cyclo[CH(SiCl)CHCHCHCH] adsorbed on Ni/Si-terminated NiSi(010) (axes b < a < c); rev-vdW-DF2; shortest Si–Ni bond length between adsorbate and surface: 2.33 Å; shortest bond between an Si atom of the adsorbate and an Si atom of the surface: 2.33 Å; shortest C–Si bond length between adsorbate and surface: 1.93 Å; shortest C–Ni bond length between adsorbate and surface: 2.15 Å; d_Cl–Si of the adsorbed species: 2.11 Å; d_Si–C of the adsorbed species: 1.96 Å
SiHF2 on Ni-terminated δ-Ni2Si(100), axes b < a < c; rev-vdW-DF2; shortest Si–Ni bond length between adsorbate and surface: 2.24 Å; shortest H–Ni bond length between adsorbate and surface: 1.59 Å; d_F–Si of the adsorbed species: 1.61 Å; d_Si–H of the adsorbed species: 1.71 Å